compound  symmetry  system  functional  remark  result
wurtzite AlN  P63mc  C on N's site next to C on N's site, in its lowest form at each charge  HSE06 hybrid DFT  not checked against measurements  algebraically smallest eigenvalue of Pij, the elastic dipole tensor, in the 0 charge state (positive if the crystal expands) -8.1 eV; second-largest principal component of the elastic dipole tensor for charge state 0 (positive if the defect expands the lattice) 13.1 eV; elastic dipole tensor, max. principal value (q = 0, > 0 for expansion) 18.0 eV
Ge-I  -  gallium-vacancy complex (Ga_Ge–V_Ge), at the measured lattice, charge 0, spin 1/2, about Cs symmetry, nucleus: Ge with 4 Ge at 2.45 to 2.48 Å, 5.91 Å from the atom with the most spin, mean of 2 alike  HSE06 hybrid DFT  sensitive to the k-mesh; rough, as it's sensitive to the k-mesh; the isotropic part lacks core polarization  isotropic hyperfine coupling A_iso of the ⁷³Ge nucleus -17.2 MHz; uniaxial part (A∥ − A_iso)/2 of the Ge-73 hyperfine tensor -1.49 MHz
ordered In0.5Al0.5P  P-4m2  vanadium-for-indium substitution  HSE06 hybrid DFT  -  d_min(V–P), q = 0 2.41 Å; distance of the V atom from the lattice site, charge 0 0.01 Å; d_min(V–P), q = -1 2.45 Å; distance of the V atom from the lattice site, charge -1 0.06 Å
β-phase ZrF4(-111)  -  ligand transfer F* + SiCl2(CH3)2 → Cl* + SiFCl(CH3)2, which hands Cl to a top Zr atom (originally bonded to 6 F), 1.80 nm² cell  transition-state theory on r²SCAN+rVV10  this method missed its lab check on barriers; the barrier may be largely the molecule's release from another site  log10 r (r in s⁻¹ per free site) from the gas phase at 1 Torr, 150 °C -4.5; log10 r (r in s⁻¹ per free site) from the gas phase at 1 Torr, 250 °C -3.6; log10 r (r in s⁻¹ per free site) from the gas phase at 1 Torr, 350 °C -3.0; log10 k (k in s⁻¹) at 150 °C, starting from the adsorbed state 0.0; log10 k (k in s⁻¹) at 250 °C, starting from the adsorbed state 2.2; log10 k (k in s⁻¹) at 350 °C, starting from the adsorbed state 3.8
TaSi2  P6222  P migration by the interstitial mechanism, on the way P takes a site of Si and pushes that atom out, in the fastest direction, along [001], under 1 bar each of PH3 and H2, as if the solution stayed dilute and no compound formed  RPBE + harmonic transition-state theory on rescaled r²SCAN geometries and vibrations  not checked against measurements; one saddle of the network is mostly a move of host atoms, with an assumed prefactor  base-10 logarithm of the permeability in atoms per meter per second at 100 °C -41.5; base-10 logarithm of the permeability in atoms per meter per second at 400 °C -13.0; base-10 logarithm of the permeability in atoms per meter per second at 800 °C 0.4
amorphous indium gallium oxide with an atomic In:Ga ratio of 1:1  -  nearest metal to an H on metal at interstitial H (charge -1)  LAK ΔSCF on r²SCAN geometries  not checked against measurements; a learned potential made the glass; without the cell's charged background, about 0.2 eV higher per unit of positive charge; some sites include a lasting rearrangement of the glass; most sites probably have a lower form  site-averaged Ga 2p CLS (20 Ga sites, site BE minus mean Ga BE in the defect-free film) -0.32 eV; lowest Ga 2p binding energy shift among 20 Ga sites with respect to the Ga average in the defect-free film -0.66 eV; Ga 2p chemical shift with respect to the average Ga 2p binding energy in the defect-free film, highest of 20 sites where that atom is gallium 0.07 eV; Ga 2p core-level binding energy shift relative to the Ga average in the defect-free film, averaged over the 7 sites bonded to 3 O and 1 H -0.21 eV; Ga 2p core-level binding energy shift relative to the Ga average in the defect-free film, averaged over the 12 sites bonded to 4 O and 1 H -0.38 eV; site-averaged In 3d CLS (12 In sites, site BE minus mean In BE in the defect-free film) -0.25 eV
amorphous SiO2 with 4.1 OH per nm²  -  reaction O-H* + O-GeF3* → (O)2GeF2* + HF (later ligand exchange; following O-H* + GeF4 → O-GeF3* + HF; the grafted Ge is bonded to one O and one OH of the surface), 1.45 nm² cell  r²SCAN+rVV10  one patch of a glass that a learned potential made  zero-point energy difference between transition state and initial state -0.10 eV; difference in zero-point energy between the separated products and the reactant state (products minus reactant) -0.10 eV
TiB2  P6/mmm  AlB2-type structure, in tension along [0001], other stresses relaxed  r2SCAN meta-GGA  -  tensile modulus at low strain 439 GPa
adsorbed CH3CH2NCH2 on Al-terminated Ni2Al3(10-11)  -  -  rev-vdW-DF2  -  zero-point energy change on adsorption (ΔZPE) 0.03 eV; net atoms-in-molecules (AIM) charge of the adsorbate -1.56 e; ΔΦ upon adsorption (1 adsorbate per 1.21 nm²) -0.24 eV; highest-frequency harmonic mode of the adsorbate 3017 cm^-1
amorphous indium zinc oxide with an atomic In:Zn ratio of 2:1  -  O atom (neighbours Zn at 2.00 Å (which has 4 O), Zn at 2.01 Å (4 O), In at 2.15 Å (6 O), Zn at 2.20 Å (5 O)), defect-free, quenched sample 2, 1 eV broadening, energy scale calibrated to ZnO's measured peak  r²SCAN with half a core hole  not checked against measurements; a learned potential made the glass  O K-edge σ_abs at peak 1 of 4 1.18 Mb; oxygen K-edge photoabsorption cross section at peak 2 of 4 0.97 Mb; O K-edge XANES peak cross-section (peak 3 of 4) 0.68 Mb; O K-edge absorption cross section at the 4th of 4 peaks 0.45 Mb
InGaZnO4  P2/m  W on In's site next to a vacancy of Ga, with its cations ordered, on the In site with 6 O neighbours at a mean 2.19 Å, net spin 0 μB at charge 0 and 1 μB at charge -1, in a metastable form at charge 0  HISS  the same atoms are lower as another defect; such values missed their lab check  luminescence band width at 0 K for capture of a hole by the defect with charge -1 0.48 eV
Ni3Si  Pm-3m  S at a vacancy trap on the Ni sublattice, S next to 11 Ni and 1 Si, one Si atom moved from its own site to a site of Ni  r2SCAN meta-GGA  rough, from a coarse k-mesh  defect relaxation volume 4.3 Å³
bare Pnma-NiSi(010) (shortest cell edge along b)  -  N atom (bonded to 2 C and Sn; one of 2 alike) of intact adsorbed Sn(NMe2)4, coverage 0.44 per nm²  r²SCAN on r²SCAN+rVV10 geometries  the thin slab distorts; the surface is metastable, as it has a lower form; at best metastable, as a reacted form is lower  Bader effective charge of nitrogen in the ground state -1.28 e; Q_Bader of N (final state, incl. core-hole charge) -1.19 e; Bader electrons gained by the adsorbate upon core-hole creation (overestimates the charge transfer) 0.60; spread of the N 1s initial-state shifts across like atoms (highest minus lowest) 0.11 eV
monoclinic HfO2  P21/c  Nb on Hf's site next to Si on Hf's site, charge -1, spin 1, about C1 symmetry  HSE06 hybrid DFT  -  net unpaired spin on all hafnium atoms combined 0.10 electrons; net unpaired spin on all niobium atoms combined 1.47 electrons; net unpaired spin on all oxygen atoms combined 0.41 electrons; net unpaired spin on all silicon atoms combined 0.02 electrons
C  Fd-3m  sulfur–carbon defect pair (S_C–C_i), charge +2, C1 symmetry, local vibrational mode: the 2nd highest of 3 found about its light atoms, mostly of atoms other than the defect's C  r2SCAN meta-GGA  -  harmonic vibrational frequency 1546 cm^-1
amorphous 2:1:3 indium-gallium-zinc oxide  -  O atom (bonded to 3 In; 2.93 Å from the defect) at an O vacancy holding two H (charge 0; as two H on metals; the missing O was bonded to 1 Ga and 3 Zn; nearest metals Zn at 1.9 Å, Zn at 2.0 Å, Zn at 2.5 Å, Ga at 3.2 Å and Zn at 3.3 Å)  r2SCAN meta-GGA  such values missed their lab check; a learned potential made the glass  C_Q (e²qQ/h) of ¹⁷O 5.20 MHz; quadrupolar asymmetry 0.41